First-principles data

crystal	system	functional	remark	nuclear quadrupole coupling constant C_Q of ⁶⁷Zn [MHz]	η<sub>Q</sub>
amorphous 2:1:2 indium-gallium-zinc oxide	Zn atom (neighbours O at 1.90, 1.96 and 1.97 Å; H at 1.70 Å; nearest metal Zn at 2.66 Å; 1.7 Å from the defect) at an O vacancy with one H 2.3 Å away (charge -1; as H on metal; the missing O was bonded to 2 In and 1 Zn; the metals nearest to the vacant site are In at 1.6 Å, In at 1.8 Å, Zn at 2.3 Å, Zn at 2.8 Å and Zn at 3.3 Å)	DFT-r2SCAN	such values missed their lab check; a learned potential made the glass; metals trap two of the electrons, and in HSE06 such forms are almost never as stable as charge +1	-7.8	0.87